First-principles data

compound; space group; case; method; remark; result
Cr2Mo4S4AsSe7; Cm; middle dopant pair; GAM; doubtful: the moment doesn't fit the electron count, so bands are partly filled on this k-mesh; "net spin moment of the cell 8.197 μB; largest spin moment on one atom 2.758 μB"
MnLiPO5; P-1; neutral manganese vacancy (site 2 of 2), supercell of 32 atoms; AM05+U; doubtful: a reported test of magnetic order or of stability may not show what is said of it; net spin moment of the cell 1 μB
ZrCuScSe4; Imma; substitutional titanium impurity at the scandium site, substitution level 1/4; DFT-r2SCAN; doubtful: the moment doesn't fit the electron count, so bands are partly filled on this k-mesh; "net spin moment of the cell 0.889 μB; largest spin moment on one atom 0.662 μB"
LuCaNaH6; P-6; neutral hydrogen vacancy (10-fold site), supercell of 27 atoms; AM05; -; "net spin moment of the cell 1 μB; largest spin moment on one atom 0.133 μB"
Nb2TiZnO8; P2; neutral titanium-on-niobium antisite defect (6-fold site), supercell of 24 atoms; AM05; -; "net spin moment of the cell 1 μB; largest spin moment on one atom 0.358 μB"
VMgO3; Cmcm; substitutional manganese impurity at the magnesium site, substitution level 1/6; WC; -; "net spin moment of the cell 11 μB; largest spin moment on one atom 4.388 μB"
Zn3Ta2O8; C2/c; Bi substituting for Zn (site 1 of 2), 1 in 6; DFT-PBEsol; -; "net spin moment of the cell 0.996 μB; largest spin moment on one atom 0.141 μB"
Ga4Se3S; C2/m; P substituting for S, 1 in 4; PBEsol+D3; doubtful: the moment doesn't fit the electron count, so bands are partly filled on this k-mesh; "net spin moment of the cell 0.560 μB; largest spin moment on one atom 0.072 μB"
MoW3S7Te; P3m1; substitutional chlorine impurity at the sulfur site (site 2 of 7), substitution level 1/28; DFT (LDA); doubtful; "net spin moment of the cell 0.008 μB; largest spin moment on one atom 0.002 μB"
Fr2SiCl6; Fm-3m; neutral francium vacancy, supercell of 36 atoms; DFT-r2SCAN; -; "net spin moment of the cell 1 μB; largest spin moment on one atom 0.040 μB"
AlV2F9; P-3m1; substitutional titanium impurity at the vanadium site, substitution level 1/6; DFT-r2SCAN; -; "net spin moment of the cell 11 μB; largest spin moment on one atom 1.813 μB"
Ca3Mn2O7; Cmc21; H substituting for O (site 3 of 4), 1 in 28; DFT-r2SCAN; not the ground state; "net spin moment of the cell 25 μB; largest spin moment on one atom 2.855 μB"